First-principles data

GGA-PBEsol predicts that Cu2Mn2AsSb in P4mm (remark: not the ground state) has a cell volume per atom of 15.2 A^3/atom.